DFT results

| crystal | symmetry | system | theory | computed largest E_g near the Fermi energy [eV] | computed highest occupied to lowest unoccupied eigenvalue gap [eV] |
|---|---|---|---|---|---|
| WCrSe4 | P-6m2 | tellurium substituting for selenium (next to 3 W), sublattice concentration 1/16 | rev-vdW-DF2 | 0.272 | 0.272 |